Calculated properties

Compound; Symmetry; Case; Functional; Remark; Result
fcc Ir; -; -; GGA-PBEsol; not checked against measurements; squared Drude plasma energy 115 eV²
reactant complex of the gas-phase reaction HfCp2Cl2 + Si(O)(OSiH3)2 → Hf(OSi(OSiH3)2(cyclo[CHCHCHCHCH]))CpCl2; -; "singlet; second reactant: a molecular model of a silanone, which is an Si=O; surface modeled: silica"; PW6B95-D3(BJ)//ωB97X-D3(BJ); not checked against measurements; enthalpy relative to the separated reactants at 298 K -81.8 kJ mol⁻¹
β-Si3N4(0001) with 6.0 OH/nm² and 6.0 NH/nm²; -; reaction O-H* + Ru(acac)2(CO)2 → O-Ru(acac)(CO)2* + Hacac (Ru(acac)2(CO)2 = bis(acetylacetonato)dicarbonylruthenium), 1.50 nm² surface unit cell, gas-phase pressure of 10 Pa; transition-state theory on HSE06-D3(BJ)//r2SCAN+rVV10; "not checked against measurements; the slab has a lower form"; "E_a for desorption of the gaseous product (Arrhenius, 250 °C) 0.69 eV; log10 of the rate coefficient for desorption of the gaseous product in s⁻¹ at 250 °C 12.8"
low-density non-crystalline InGaZnO4 (mass density 4.75 g/cm³); -; "In atom (bonded to 6 O; 3.56 Å from the defect) at an O vacancy (charge +2; the missing O was bonded to 3 In and 1 Ga; nearest metals In at 2.0 Å, Ga at 2.2 Å, In at 2.4 Å, In at 2.8 Å and Zn at 3.5 Å)"; HSE06 on r2SCAN geometries; "such values missed their lab check, which had only other elements; a learned potential made the glass"; ¹¹⁵In quadrupolar coupling constant C_Q -277 MHz
the gas-phase dissociative ionization e⁻ + PO2F → POF⁺ + O + 2 e⁻; -; -; B2GP-PLYP-D3(BJ)//ωB97X-D3(BJ); not checked against measurements; 0 K thermochemical threshold energy 16.59 eV
HfO2, tetragonal, S.G. P42/nmc, cation sites 6.25% La and 3.12% W; -; fully relaxed Hf29La2WO64 supercell, one special quasi-random structure; HSE06 on r2SCAN+rVV10 geometries; "not checked against measurements; the tetragonal cell is distorted, and is tetragonal only on average"; "energy of the highest filled state with respect to the polar Pca2_1 phase's, with the anions as the alignment reference -0.15 eV; CBM position referenced to the CBM of the polar Pca21 phase, using anion alignment 0.30 eV"
amorphous SiO2 with 4.1 OH per nm², carrying the product of O-H* + Ru(EtCp)(dmpd) → O-Ru(EtCp)* + Hdmpd; -; reaction Ru(EtCp)* + H2 → RuH(EtCp)* + H* (with that H on an atom that held the fragment), 1.45 nm² surface unit cell, gas-phase pressure of 10 Pa; transition-state theory on optB88-vdW//r2SCAN+rVV10; "not checked against measurements; one patch of a glass that a learned potential made; the precursor's own reaction is doubtful; the reference surface isn't in its lowest form; the reference surface relaxed to a lower form; the slab has a lower form"; common logarithm of the forward reaction rate coefficient (per second, from the adsorbed state) at 250 °C 4.4
polar o-HfO2 with 18.8% of the cations replaced by Al and 4.69% of the O sites left vacant as compensation; -; mechanically free, single Hf26Al6O61 SQS, monodomain, long axis as 1, polarization as 3, sign of P taken from the fluorite reference; LDA; "not checked against measurements; the polar phase is strongly distorted"; "C11 295 GPa; C22 378 GPa; C33 357 GPa; C23 130 GPa; C13 86 GPa; C12 122 GPa"
neutral Ag atom interacting with a neutral Sn atom in vacuum; -; lowest-energy state found, with respect to the isolated atoms; scalar-relativistic PBE0; not checked against measurements; "interaction energy at a separation of 1.4 Å 46.14 eV; interaction energy at a separation of 1.5 Å 29.38 eV; interaction energy at a separation of 1.6 Å 18.57 eV; interaction energy at a separation of 1.8 Å 6.710 eV; interaction energy at a separation of 2 Å 1.577 eV; interaction energy at a separation of 2.2 Å -0.591 eV"
SiC; P63mc; 4H polytype, in tension along [2-1-10], other stresses relaxed; r²SCAN; -; "volume change at 15% tensile strain 10.0 %; volume change at 17.5% tensile strain 11.5 %; volume change at 20% tensile strain 12.9 %; volume change at 22.5% tensile strain 14.2 %; volume change at 25% tensile strain 15.4 %; volume change at 27.5% tensile strain 16.2 %"
the product complex of the gas-phase protolysis Rh(C2H4)2Cp + N2H4 → Rh(NH2NH)(C2H4)2 + CpH; -; singlet; PBE0-D3(BJ)//ωB97X-D3(BJ); not checked against measurements; enthalpy relative to the separated reactants at 298 K 66.1 kJ mol⁻¹
gaseous ZnCl(NiPr2); -; name: chloro(diisopropylamido)zinc; binary-encounter-Bethe (BEB) theory on Hartree-Fock orbitals with an ωB97M-V threshold; not checked against measurements; "total electron-impact ionization cross section at the peak 23.2 Å²; electron energy at which the ionization cross section peaks 78 eV"
baddeleyite-type HfO2; -; Te_O, 4-fold Hf-coordinated O site, mean distance 2.20 Å, total magnetic moment 1 μB for q = +5 and 0 μB for q = +4, metastable configuration for q = +4; DD-r2SCAN; "it has rearranged away from the named sites; one charge is never the lowest (negative U); an unsure charge correction; such values missed their lab check"; "E_em for electron capture at q = +5 (vertical, if radiative) 4.04 eV; vertical absorption energy for exciting an electron from the defect at charge +4 to the conduction band 5.93 eV"
zinc-blende CdS; F-43m; C_Cd; r2SCAN with HSE06 band edges; -; "maximum stable charge state, q_max 2 e; lowest stable charge state 0.00 e"
cubic TiN; Fm-3m; glide on (111) with slip vector 1/2[1-10]; r²SCAN; -; magnitude of the slip vector 2.993 angstrom
(10-12)[1-210] symmetric tilt grain boundary in hcp Ti; -; -; r²SCAN; r2SCAN puts another bulk phase lower; radius of the largest empty sphere, measured to the nearest atom center 2.04 angstrom